{"formula": "SiO₂(101) (α-cristobalite, 4.9 single silanols/nm²)", "case": "band of the Hf-Cl stretch of Cl bonded to Hf (2 modes per cell) at the reacting site after the step O-HfCl3* + tBuOH → O-HfCl2(OtBu)* + HCl (earlier: HfCl4 binds at O-H and loses Cl as HCl), supercell cross-section 1.6 nm²", "xc": "DFT (PBEsol)", "remark": "not checked against measurements; the product may have lower forms; less sure, as it couples to atoms that were held; rough, from few k-points", "infrared intensity (per cell, summed over both in-plane directions) [km/mol]": 37}